Calculated properties

compound; case; theory; remark; result
the reaction CNH2* → NH2* + C* on Ru(10-15); -; RPBE//rev-vdW-DF2; -; barrier height from the adsorbed reactant to the transition state 0.97 eV
the aqueous equilibrium [Pd(H2O)4]²⁺ + NO3⁻ ⇌ [Pd(NO3)(H2O)3]⁺ + H2O; ligand, in any protonation state: nitrate; ωB97M-V/SMD//B3LYP-D4 with 12 explicit outer waters plus a DLPNO-CCSD(T) correction found without them; "the same calculation in ωB97M-V/SMD missed its lab check; the method's mean absolute error on like measurements is 2.3 log units; a structure keeps a stray imaginary mode"; log10 of the association constant at 25 °C 2.6
a-InGaZnO4 (cooling rate 3 K/ps); "O atom (bonded to 2 In and 1 Zn; 2.00 Å from the defect) at interstitial H (charge -1; as a hydroxyl; nearest metals Ga at 2.4 Å, In at 2.4 Å, Zn at 2.4 Å, In at 2.7 Å and Ga at 3.4 Å)"; r²SCAN; "such values missed their lab check; a learned potential made the glass; metals trap two of the electrons, and in HSE06 such forms are almost never as stable as charge +1; includes a lasting rearrangement of the glass"; "¹⁷O QCC (C_Q) 5.37 MHz; quadrupolar asymmetry parameter ηQ 0.63"
methylated a-SiO2 representing SiOCH, with surface densities of 2.8 nm⁻² for Si-CH3 and 1.4 nm⁻² for OH; "H2 adsorbed on a full inhibitor layer of pivalic acid (bound by tBuCOOH + OH* → C5H9O2* + H2O; 0.7 per nm²), lateral cell area 1.45 nm², under 10 Pa of gas"; transition-state theory on optB88-vdW//r2SCAN+rVV10; "r2SCAN+rVV10 missed its lab check on layers' densities and losses; one patch of a glass that a learned potential made; the slab may have a lower form"; log10(equilibrium coverage) of the molecularly adsorbed species at 250 °C, as a fraction of sites and with reactions neglected -6.2
amorphous HfO2 film surface carrying 6.7 fluorine atoms per nm²; ligand transfer F* + BCl3 → Cl* + BFCl2, which hands Cl to a top Hf atom (originally bonded to 5 F and 1 O), surface area of 1.19 nm² per cell; r2SCAN+rVV10; "this method missed its lab check on barriers; a higher saddle may lie on the way; a lower path may exist; much of the barrier may be the way back from a partly reacted state; one patch of a glass that a learned potential made; the barrier may be largely the molecule's release from another site; the surface is metastable, as it has a lower form"; "energy barrier from the adsorbed state 1.23 eV; transition state energy with respect to the separated reactants -0.14 eV; energy barrier of the back reaction from the adsorbed products 0.61 eV"
Br atom adsorbed on Mo(110) at a Br precoverage of 6.2 nm⁻²; in-plane cell area 1.12 nm²; rev-vdW-DF2; this method missed its lab check on clean surfaces; "E_ads (negative if bound) -3.73 eV; ΔΔE_ads vs. clean surface (positive = weaker binding) 0.33 eV"
TiBr4(ads) on clean Ir(111); associative (non-dissociative) adsorption at 0.98 nm⁻²; r2SCAN+rVV10; -; "shortest Ti-Ir bond length between adsorbate and surface 2.35 Å; shortest Br-Ir bond length between adsorbate and surface 2.53 Å; largest change in Br-Ti bond length on adsorption 0.276 Å"
AlMe3 adsorbed on bare Ni(111); coverage 1.20 per nm², intact; rev-vdW-DF2; "the same calculation in r2SCAN+rVV10 missed its lab check; counts from the monomer, though the vapour can be largely dimers; at best metastable, as a reacted form is lower in r2SCAN+rVV10"; adsorption energy E_ads (negative = exothermic) -1.49 eV
a shorted capacitor of wurtzite GaN (0001) between C-ended TaC(111) electrodes; 8 cation planes thick, rock-salt TaC strained to fit the film, single domain; RPBE on r2SCAN+rVV10 geometries; "the same calculation in r2SCAN+rVV10 missed its lab check; an interface reacted; includes any change in the interface's bonding"; electron barrier change ΔΦn upon polarization switching (away from the electrode minus toward it) -0.82 eV
fourth transition state in the aqueous cleavage of the Si-O bond of Si(OSiH3)2(OH)-OSiH3 (a cluster model of SiO2) by water (helped by F⁻); "3 further explicit waters, etchant at 1 mol/L, associative path; at this point: Si-O breaks"; B3LYP-D4/C-PCM; -; "Si–O(leaving group) distance 2.210 Å; magnitude of the imaginary vibrational frequency 90 cm^-1"
PH3 adsorbed on Cl-terminated Si(100)-(2×1) with one Cl per dimer atom; associative (non-dissociative) adsorption at 0.85 nm⁻²; r2SCAN+rVV10; -; "shortest non-bonded adsorbate P to surface Cl distance 3.60 Å; largest change in P-H bond length on adsorption -0.001 Å"
α-aluminum oxide; C replacing Al paired with an O vacancy, charge +3, C1 symmetry, local vibrational mode: the 3rd highest of 3, mostly of atoms other than the defect's C; r²SCAN; its lab check passed, but had no case like this; harmonic vibrational wavenumber 1084 cm^-1
(010) 180° DW in polar Pca21-phase ZrO2; with the tetragonal pattern reversed and the polar layers in register, which is locally Pbca, strained across the polar axis by 0% along a and +3% along b; r²SCAN; not checked against measurements; "domain wall energy density 17.8 mJ/m²; rigid-wall hopping barrier for one step, O staying in its cation tetrahedron 463.3 mJ/m²; ΔP across the wall (O staying in its cation tetrahedron) 92.8 μC/cm2"
dimerized (100) surface of Si0.5Ge0.5 with (2×1) periodicity and one hydrogen atom adsorbed on each dimer atom; "O atom (in C2H5O; bonded to C, and to Si of the surface) of reacted MeCHO (turned into C2H5O (with H from the slab, on Si)), 0.82 nm⁻² coverage"; HSE06 ΔSCF on r2SCAN+rVV10 geometries; "one random arrangement of the alloy; other products may be lower"; O 1s core-level binding energy (CLBE, from the surface's pre-adsorption vacuum level, aligned to one measured peak) 536.15 eV
gaseous FSO3H; name: fluorosulfonic acid; ωB97M-V without VV10//ωB97X-D3(BJ); not checked against measurements; orientationally averaged static electronic polarizability 4.73 Å3
bis(bis(trimethylsilyl)amido)tin adsorbed on bare Cu(111); coverage 0.67 per nm², intact; vdW-DF2; -; shortest Sn-Cu bond length between adsorbate and surface 2.85 Å
cubic In2O3 (Ia-3) doped with 1.9×10²¹ cm⁻³ W (6.25% of the In sites); charge-neutral periodic doping, site bonded to 6 oxygen atoms, cell fixed to the undoped r2SCAN lattice, dopant site symmetry 2, no spin-orbit interaction; HSE06 on r2SCAN geometries; "not checked against measurements; another form is close in energy, and other methods may prefer it"; Fermi level referenced to the CBM in the charged, jellium-compensated undoped cell with as many conduction electrons 1.774 eV